1. N2H4 adsorbed on Mo(110) precovered with 2.3 acac per nm², 1.75 nm² cell, acac: acetylacetonate: rev-vdW-DF2 (remark: the layer has a lower arrangement that the search missed) shortest bond from adsorbate N to surface Mo 2.27 Å, longest N-H bond length within the adsorbate 1.04 Å, N-N bond length within the adsorbate 1.46 Å